Computed values

An H atom (of a hydroxyl; nearest O at 0.974 and 2.37 Å; its O has Ga at 1.95 Å (which has 4 O), In at 2.29 Å (6 O)) at interstitial H (charge -1; as a hydroxyl; nearest metals Ga at 2.4 Å, In at 2.5 Å, Zn at 2.6 Å, In at 2.7 Å and Zn at 2.7 Å) in a-InGaZnO4 (cooling rate 270 K/ps) was studied in DFT (r2SCAN) (remark: such values missed their lab check, which had only other elements; a learned potential made the glass; it may ionize in a larger cell; metals trap two of the electrons, and in HSE06 such forms are almost never as stable as charge +1; includes a lasting rearrangement of the glass), where its ²H quadrupolar coupling constant (C_Q) equals 0.274 MHz and its EFG asymmetry parameter η equals 0.06.